Calculated properties

monoclinic Pb5SO8 (P21/c, monoclinic), -1% biaxial strain parallel to (001); HSEsol+SOC; calculated E_gap 3.10 eV
hexagonal LiTaSe2 (P63/mmc, hexagonal), lattice parameters set to LiTaS2 values; HSE06@PBE; calculated E_gap 1.02 eV
monoclinic MgBePbGeAs4 (C2, monoclinic), lattice parameters set to MgBeSnPbAs4 values; SOGGA11-X; calculated E_gap 2.11 eV
tetragonal V3W2Al (P4/mmm, tetragonal); HSE06; calculated E_gap 0.00 eV
trigonal Mg5HgS4Se2 (P3m1, trigonal); r2SCAN; calculated E_gap 1.65 eV
tetragonal MgCuAs (I41md, tetragonal); PBEsol; calculated E_gap 0.00 eV
tetragonal SrRhAg2F8 (I-4m2, tetragonal), at a pressure of 8 GPa; PBEsol; calculated E_gap 0.00 eV
monoclinic Sn3Bi2Se3Te3 (C2/m, monoclinic), +1% biaxial strain parallel to (010); HSE06; calculated E_gap 0.00 eV